{"compound": "monolayer CuInP2Se6 with a CuInP2S6-type structure", "system": "at +1% biaxial strain, in a form with the mobile ion in the middle plane, moved towards the other metal, on the polar form's lattice", "method": "DFT-r2SCAN", "remark": "not checked against measurements", "total energy referenced to the polar configuration [meV per 10-atom cell]": 137.52}
{"compound": "F2 on unpassivated, bare Ni(111)", "system": "coverage 1.20 per nm², reacted: split into 2 × F (on Ni), 1 F-F bond opened", "method": "RPBE", "shortest adsorbate–surface F–Ni distance [Å]": 2.02}
{"compound": "hydroxylated rutile SnO2(110) at terminal and bridging OH coverages of 4.7 and 4.7 per nm²", "system": "reaction O-H* + Sn(OMe)4 → O-Sn(OMe)3* + MeOH (first ligand exchange), A = 1.29 nm² per surface cell", "method": "r2SCAN+rVV10", "remark": "other bonds change too; sensitive to the slab's thickness", "ZPE shift of the forward reaction barrier, from the adsorbed state [eV]": 0.02, "ZPE correction to the apparent activation barrier, measured from the separated reactants [eV]": 0.05, "ZPE shift of the initial-state adsorption energy (before reaction) [eV]": 0.03, "ZPE(separated products) − ZPE(separated reactants) [eV]": -0.01}
{"compound": "titanium", "space_group": "P63/mmc, hexagonal", "system": "free-standing 5.1 nm thick (0001) film, number of atomic layers N = 22", "method": "RPBE on rescaled r2SCAN geometries", "remark": "functionals differ widely on its moments", "electronic density of states at the Fermi energy, N(E_F) [states/(eV atom)]": 1.00}
{"compound": "GeSe (amorphous)", "system": "reaction Ge-Se + H2O → Ge-OH + H-Se of one molecule with one Ge-Se bond, for one 2.4 Å Ge–Se bond selected for low product energy, attacked Ge coordinated by 4 Se, leaving Se by 2 Ge, Ge–Se–Ge angle 94°", "method": "r2SCAN+rVV10", "remark": "a learned potential made the glass; a higher saddle may lie on the way", "zero-point vibrational energy (ZPVE) correction to the saddle-point energy relative to the free molecule and the gas-free glass [eV]": 0.04}
{"compound": "reaction Rh(EtCp)(cod)* + O* → Rh(EtCp)* + cyclo[CH(O)CH2CH2CHCHCH2CH2CH]* on Rh(211) precovered with 7.9 O per nm²", "system": "1.78 nm² cell, cod: 1,5-cyclooctadiene", "method": "harmonic transition-state theory on optB88-vdW//rev-vdW-DF2", "remark": "the same calculation in rev-vdW-DF2 missed its lab check on clean surfaces' barriers; the layer rearranges into a higher form than its reference, and a lower one may exist; the barrier may be too high, as the path starts above the reactants' lowest state; only an estimate, as no saddle converged; may be too fast, as any rise to the separated fragments isn't counted", "log10(k_f/s⁻¹) at 200 °C, per site at unit coverages": -9.6, "log10(k_f/s⁻¹) at 300 °C, per site at unit coverages": -5.5, "log10(k_f/s⁻¹) at 400 °C, per site at unit coverages": -2.5}
{"compound": "amorphous In-Ga-O with In:Ga = 1:2", "system": "In atom (bonded to 6 O; 2.68 Å from the defect) at interstitial H (charge -1; as H on metal; nearest metals Ga at 1.5 Å, In at 2.7 Å, Ga at 2.8 Å, Ga at 3.5 Å and Ga at 3.6 Å)", "method": "DFT-r2SCAN", "remark": "such values missed their lab check, which had only other elements; a learned potential made the glass; usually not the lowest form at this charge; includes a lasting rearrangement of the glass", "¹¹⁵In C_Q [MHz]": -176, "electric field gradient asymmetry parameter": 0.81}
{"compound": "tetragonal SrTiO3", "space_group": "I4/mcm", "system": "Co on Ti's site, net spin 3 μB at charge 0 and 4 μB at charge -1, in a metastable form at charge 0", "method": "DD-r2SCAN", "remark": "depends on the cell's size; may include a distortion of the host itself; such values missed their lab check", "vertical PL energy, conduction band electron captured by the defect at q = 0 [eV]": 1.65, "E_opt (vertical), hole photoionization to the valence band from charge 0 [eV]": 2.10}